DFT results

r²SCAN predicts that Ga3In2Bi5 (I-4m2, tetragonal) (ε_biax = +1.6% in the (100) plane) has a lattice constant c of 33.14 Å, a density of 6.980 g/cm³, a mean distance to the nearest neighbour of 2.812 Å, a shortest distance from Ga to its first shell of neighbours of 2.779 Å, a longest distance from Ga to its first shell of neighbours of 2.805 Å and a strain normal to the (100) plane of -1.202 %. r2SCAN+rVV10 predicts that CrF6 (R-3, rhombohedral) (under 4 GPa) (remark: doubtful) has a lattice constant c of 12.46 Å and a change in volume of -12.53 %.